DFT results

Ag$_2$GaBSe$_4$ [#82], self-trapped hole (STH); r2SCAN (remark: no self-trapped carrier was found); energy gain upon self-trapping 0.00 eV
Cu$_6$As$_4$S$_9$ [#1], interstitial copper (Cu$_\text{i}$), in the growth that favours it most; r2SCAN with HSE06 band edges; E$_{form}$ at the VBM (q = +1) 1.04 eV; E$_{form}$ at the VBM (q = -1) 2.07 eV
Si, aluminum-selenium pair (Al$_\text{Si}$–Se$_\text{Si}$); r2SCAN; (+/0) thermodynamic transition level above the valence band edge 0.59 eV
smithsonite (ZnCO3) [R-3c], interstitial Li; r2SCAN with HSE06 band edges (remark: further charges may be stable); (+/0) thermodynamic transition level above the valence band edge 4.48 eV; (+/0) thermodynamic transition level below the conduction band edge 1.34 eV